Calculated properties

formula  case  theory  remark  O 1s BE shift (initial state only) vs. mean O BE of the defect-free film [eV]  O 1s binding energy shift without final-state effects, relative to the same atom in the absence of the defect [eV]
amorphous gallium-zinc oxide (2:1 Ga:Zn)  O atom (bonded to 1 Ga and 2 Zn; 2.96 Å from the defect) at interstitial H (charge -1; as a hydroxyl; nearest metals Ga at 2.5 Å, Zn at 2.6 Å, Ga at 2.7 Å, Zn at 2.7 Å and Zn at 2.9 Å)  r2SCAN  not checked against measurements; a learned potential made the glass; metals trap two of the electrons; includes a lasting rearrangement of the glass; without the cell's charged background, about 0.2 eV higher per unit of positive charge; with the core hole its sign may differ  -0.44  -0.01
amorphous gallium-zinc oxide (1:2 Ga:Zn)  O atom (bonded to 1 Ga and 2 Zn; 3.70 Å from the defect) at interstitial H (charge -1; as H on metal; nearest metals Zn at 1.6 Å, Ga at 2.9 Å, Zn at 3.0 Å, Zn at 3.2 Å and Ga at 3.4 Å)  r2SCAN  not checked against measurements; a learned potential made the glass; usually not the lowest form at this charge; without the cell's charged background, about 0.2 eV higher per unit of positive charge; with the core hole its sign may differ  0.24  -0.12
amorphous indium-gallium oxide (3:1 In:Ga)  O atom (bonded to 4 In; 3.46 Å from the defect) at an O vacancy holding one H (charge +1; as H on metal; the missing O was bonded to 4 In; nearest metals In at 1.9 Å, In at 2.3 Å, In at 2.6 Å, In at 2.8 Å and In at 3.3 Å)  r2SCAN  not checked against measurements; a learned potential made the glass; without the cell's charged background, about 0.2 eV higher per unit of positive charge; with the core hole its sign may differ  0.26  0.04
amorphous In-Ga-Zn-O (In:Ga:Zn = 1:4:1)  O atom (bonded to 2 Ga and 1 Zn; 3.91 Å from the defect) at interstitial H (charge +1; as a hydroxyl; nearest metals Ga at 2.3 Å, Ga at 2.4 Å, Ga at 2.7 Å, Ga at 3.0 Å and Ga at 3.0 Å)  r2SCAN  not checked against measurements; a learned potential made the glass; without the cell's charged background, about 0.2 eV higher per unit of positive charge; with the core hole its sign may differ  -0.45  0.09
amorphous In-Ga-Zn-O (In:Ga:Zn = 10:1:1)  O atom (bonded to 4 In; 3.09 Å from the defect) (the higher in shift of 2 such) at an O vacancy holding two H (charge +2; as one H on metal and a hydroxyl; the missing O was bonded to 2 In and 1 Ga; nearest metals Ga at 1.8 Å, In at 2.0 Å, In at 2.3 Å, In at 3.2 Å and In at 3.5 Å)  r2SCAN  not checked against measurements; a learned potential made the glass; without the cell's charged background, about 0.2 eV higher per unit of positive charge; with the core hole its sign may differ  0.64  0.23
amorphous InGaZnO4 (cooled at 3 K/ps)  O atom (bonded to 1 In and 2 Ga; to 2 In and 2 Ga without the defect; 3.31 Å from the defect) at an O vacancy (charge +2; the missing O was bonded to 3 Ga; nearest metals Ga at 1.6 Å, Ga at 2.1 Å, Ga at 2.7 Å, Ga at 2.7 Å and In at 3.2 Å)  r2SCAN  not checked against measurements; a learned potential made the glass; includes a lasting rearrangement of the glass; without the cell's charged background, about 0.2 eV higher per unit of positive charge; with the core hole its sign may differ  0.66  -0.06
amorphous indium-gallium oxide (1:5 In:Ga)  O atom (bonded to 1 In and 3 Ga; to 1 In and 2 Ga without the defect; 3.80 Å from the defect) at an O vacancy (charge 0; the missing O was bonded to 4 Ga; nearest metals Ga at 1.5 Å, Ga at 2.0 Å, Ga at 2.3 Å, Ga at 2.4 Å and Ga at 3.3 Å)  r2SCAN  not checked against measurements; a learned potential made the glass; with the core hole its sign may differ  -0.25  0.21
amorphous indium-gallium oxide (2:1 In:Ga)  O atom (bonded to 3 In and 1 Ga; 2.74 Å from the defect) at an O vacancy (charge 0; the missing O was bonded to 3 In and 1 Ga; nearest metals In at 2.0 Å, In at 2.1 Å, In at 2.1 Å, Ga at 2.3 Å and Ga at 4.0 Å)  r2SCAN  not checked against measurements; a learned potential made the glass; it may ionize in a larger cell; with the core hole its sign may differ  0.43  0.16
amorphous In-Ga-Zn oxide (In:Ga:Zn = 1:2:1)  O atom (bonded to 1 In, 1 Ga and 1 Zn; 3.20 Å from the defect) at an O vacancy holding one H (charge +1; as H on metal; the missing O was bonded to 1 In and 2 Ga; nearest metals Ga at 1.9 Å, In at 2.1 Å, Ga at 2.4 Å, Zn at 2.8 Å and In at 3.6 Å)  r2SCAN  not checked against measurements; a learned potential made the glass; without the cell's charged background, about 0.2 eV higher per unit of positive charge; with the core hole its sign may differ  0.51  0.29
amorphous gallium-zinc oxide (1:5 Ga:Zn)  O atom (bonded to 3 Ga; 2.67 Å from the defect) at interstitial H (charge -1; as H on metal; nearest metals Zn at 1.6 Å, Ga at 1.7 Å, Ga at 3.1 Å, Zn at 3.2 Å and Zn at 3.4 Å)  r2SCAN  not checked against measurements; a learned potential made the glass; usually not the lowest form at this charge; without the cell's charged background, about 0.2 eV higher per unit of positive charge; with the core hole its sign may differ  0.17  -0.08
amorphous indium-gallium oxide (1:1 In:Ga)  O atom (bonded to 2 In and 2 Ga; to 1 In and 2 Ga without the defect; 3.18 Å from the defect) at an O vacancy (charge 0; the missing O was bonded to 3 In and 1 Ga; nearest metals Ga at 1.6 Å, In at 2.1 Å, In at 2.6 Å, In at 2.6 Å and Ga at 3.6 Å)  r2SCAN  not checked against measurements; a learned potential made the glass; with the core hole its sign may differ  0.53  -0.12
amorphous Ga2O3  O atom (bonded to 3 Ga; 3.65 Å from the defect) at interstitial H (charge +1; as a hydroxyl; nearest metals Ga at 2.4 Å, Ga at 2.5 Å, Ga at 2.8 Å, Ga at 3.0 Å and Ga at 3.1 Å)  r2SCAN  not checked against measurements; a learned potential made the glass; includes a lasting rearrangement of the glass; without the cell's charged background, about 0.2 eV higher per unit of positive charge; with the core hole its sign may differ  0.96  0.06